Calculated properties

silicon carbide [P6_3/mmc, No. 194] | SCAN (remark: doubtful: it includes the strain energy of another functional's geometry) | energy relative to the R3m structure 846.5 meV/atom